Calculated properties

formula & case & functional & remark & ¹⁷O quadrupolar coupling constant C_Q [MHz] \\
\hline
amorphous phase of InGaZnO4 (270 K/ps quench) & O atom (bonded to 2 Ga and 1 Zn; 3.04 Å from the defect) at an O vacancy holding one H (charge -1; as H on metal; the missing O was bonded to 2 In and 2 Ga; nearest metals Ga at 1.8 Å, Ga at 2.3 Å, In at 2.5 Å, Zn at 3.4 Å and In at 3.5 Å) & HSE06 on r2SCAN geometries & such values missed their lab check; a learned potential made the glass; the structure isn't a minimum in HSE06; it may ionize in a larger cell; metals trap two of the electrons, and in HSE06 such forms are almost never as stable as charge +1; includes a lasting rearrangement of the glass & 5.15 \\